- amorphous InGaZnO4 of low density (5.53 g/cm³), Zn atom (bonded to 4 O; 3.10 Å from the defect) at interstitial H (charge +1; as a hydroxyl; nearest metals In at 2.6 Å, In at 2.6 Å, Ga at 2.8 Å, Zn at 3.1 Å and In at 3.1 Å): HSE06 on r2SCAN geometries (remark: such values missed their lab check; a learned potential made the glass; includes a lasting rearrangement of the glass) nuclear quadrupole coupling constant C_Q of ⁶⁷Zn 24.8 MHz
- B at the (11-21)[1-100] symmetric tilt boundary in hexagonal close-packed Ru, interstitial dopant, areal concentration 4.77×10¹⁸ m⁻²: LAK + Landauer transport (remark: the same calculation in r2SCAN missed its lab check on pure metals' clean boundaries; may not be converged) impurity-induced excess boundary resistance (resistance × area) 0.266 fΩ m², specific resistance 0.664 fΩ m², electron reflection coefficient R (mean) 51.1 %, G/A (Landauer) 0.7695 ×10¹⁵ S/m²
- wurtzite GaN [P63mc], vacancy of Ga next to interstitial H, net spin 2 μB at charge 0 and 1 μB at charge -1: r2SCAN + one-dimensional multiphonon theory with HSE06 coupling (remark: the spin is unsure; from an extrapolated curve; other routes probably dominate; such values missed their lab check badly, and real capture can be far faster) σn (direct multiphonon, 300 K, q = 0) 1.6e-24 cm², direct MPE hole capture cross section at 300 K (initial charge -1) 1.2e-15 cm²
- amorphous SiO2 with 4.1 OH per nm², reaction Ru(tmm)(CO)3 → Ru(tmm)(CO)2* + CO (Ru(tmm)(CO)3 = tricarbonyl(trimethylenemethane)ruthenium) at a full inhibitor layer of benzotriazole (bound by benzotriazole + OH* → C6H4N3* + H2O; 2.1 per nm²), less one molecule per cell,, 1.45 nm² cell, gas at 10 Pa: transition-state theory on ωB97M-V//r2SCAN+rVV10 (remark: not checked against measurements; a lower path may exist; from a constrained structure, not a true saddle; one patch of a glass that a learned potential made; the reference layer relaxed to a lower form; the slab has a lower form; with estimated vibrations) log10 of the surface reaction rate constant relative to the adsorbed state, k in s⁻¹, T = 250 °C -7.3
- Nb [Im-3m], free-standing 1.83 nm thick (100) film, 11 atomic layers, 300 K, current along [001], by projection on atomic spheres: r²SCAN layer-resolved ballistic conductance fraction (layer 1 from the top) 7.5 %, layer-resolved ballistic conductance fraction (layer 2 from the top) 6.2 %, layer-resolved ballistic conductance fraction (layer 3 from the top) 8.6 %, layer-resolved ballistic conductance fraction (layer 4 from the top) 10.6 %, layer-resolved ballistic conductance fraction (layer 5 from the top) 11.2 %, layer-resolved ballistic conductance fraction (layer 6 from the top) 11.7 %
- amorphous TiO2 with 4.1 OH per nm², reaction O-H* + Hf(NO3)4 → O-Hf(NO3)3* + HNO3, 1.46 nm² cell: r2SCAN+rVV10 (remark: this method missed its lab check on barriers; one patch of a glass that a learned potential made) Ea from the adsorbed state 0.81 eV, ΔE‡ relative to the separated reactants -1.02 eV
- gas-phase DEA channel HfF3(OH) + e⁻ → HfF3⁻ + OH: PBE0-D3(BJ)//ωB97X-D3(BJ) (remark: not checked against measurements) reaction threshold energy from thermochemistry at 0 K 4.49 eV
- hydroxylated monoclinic HfO2(-111), with 2.3 terminal OH and 2.3 bridging OH per nm², C atom (bonded to H, 2 C and Ru, and to Hf of the surface) of intact adsorbed RuCp2, coverage 0.76 per nm²: PBEsol ΔSCF on r2SCAN+rVV10 geometries (remark: its lab check passed, but had no case like this) C 1s core-level binding energy (CLBE, from the surface's pre-adsorption vacuum level, aligned to one measured peak) 289.77 eV
- C2H6 adsorbed on the N/Ti termination of TiN(100): rev-vdW-DF2 (remark: this method missed its lab check on binding energies) Gibbs free energy change on adsorption (harmonic) at 200 °C and 10 Pa 0.74 eV, Gibbs free energy change on adsorption (harmonic) at 300 °C and 10 Pa 0.93 eV, Gibbs free energy change on adsorption (harmonic) at 400 °C and 10 Pa 1.12 eV
- bare alpha-MoO3(010), ligand transfer O* + COF2 → O-COF* + F*, which hands F to a top Mo atom (originally bonded to 6 O), cell area 1.29 nm²: r2SCAN+rVV10 (remark: the slab may be too thin) r(F-Mo) at the TS, bond formed 2.28 Å, r(C-O) at the TS, bond formed 1.68 Å, interatomic C-F distance in the activated complex (bond cleaved by the reaction) 1.61 Å, lower bound on the imaginary frequency of the transition state 409 cm-1
- amorphous Ga2O3, O atom (bonded to 3 Ga; 2.71 Å from the defect) at interstitial H (charge -1; as a hydroxyl; nearest metals Ga at 2.3 Å, Ga at 2.5 Å, Ga at 2.6 Å, Ga at 2.9 Å and Ga at 3.2 Å): LAK on r2SCAN geometries (remark: such values missed their lab check; a learned potential made the glass; metals trap two of the electrons, and in HSE06 such forms are almost never as stable as charge +1; includes a lasting rearrangement of the glass) C_Q(¹⁷O) 5.51 MHz
- Si0.5Ge0.5(100)(2×1) with one Cl per dimer atom, etch step Cl(g) → Cl (on its neighbour Si), with the surface's Ge-Si parted (the first reaction of Cl• near the Ge-Si dimer bond of (*Si)2(*SiCl)GeCl), one Si at the site coordinated before the step to Cl at 2.04 Å and Ge at 2.38, 2.39 and 2.46 Å, 1.22 nm² simulation cell: RPBE//r2SCAN+rVV10 (remark: not checked against measurements; a structure isn't fully relaxed; its electronic state is in doubt; one random arrangement of the alloy; without the halogen atom's spin-orbit coupling) reaction energy from the separated reactants to the product -1.13 eV